With r²SCAN, we obtain for BaBi2MgO6 [R3] a mean electron mass of 1.02 m_e.